- Zr3Pt2Ni (P21/m): LDA density of states within about 0.4 eV of the Fermi level 0.772 states/eV per atom
- hexagonal Ni2B (dinickel boride) (No. 194): HSE06 density of states within about 0.4 eV of the Fermi level 0.379 states/eV per atom
- monoclinic Cs2NiRhS4 (No. 10), 3:3 superlattice: r2SCAN+rVV10 density of states within about 0.4 eV of the Fermi level 0.291 states/eV per atom, spin polarisation near the Fermi level 87.50 %, largest spin moment on one atom 0.968 μB
- hexagonal Hf2Ru2SiGe (No. 187), 2:2 superlattice: r2SCAN+SOC density of states within about 0.4 eV of the Fermi level 0.599 states/eV per atom